Calculated properties

r²SCAN gives a regular O atom (as a self-trapping site) near the interface of amorphous HfO2 on amorphous InGaZn4O7 (2.3 Å into the amorphous InGaZn4O7 from interface 1, at a site bonded to 1 Ga + 1 In + 1 Zn) (remark: one site in one model; shallow levels aren't counted) a stable charge state across the a-InGaZn4O7 band gap of 0.00 e.